## PdRhNi2AsP (P4mm)
PET-OMat-S (machine-learned potential) results
c44: 33.87 GPa
Rh2Ni2AsP–Pd2Ni2AsP mixing energy (P4mm endmembers as reference): 1.893 meV/atom
Hill-averaged Poisson ratio: 0.397

## tetragonal AgGaPt2 (No. 123), Si_Ga, sublattice concentration 1/8
SOGGA results
remark: doubtful: it includes the strain energy of another functional's geometry
energy of substitution: -0.22 eV

## tetragonal ordered Rb0.5Li0.5Br (No. 129), (001) surface, 9.6 Å thin film
HSE06 results
mean nearest-neighbor separation: 2.808 Å
film thickness measured between the outermost atomic centers: 6.675 Å
closest atom–atom distance: 2.465 Å

## tetragonal GeIn4La3 (No. 140), Tl_In, sublattice concentration 1/16
MACE-MPA-0 (machine-learned potential) results
energy of substitution: 0.19 eV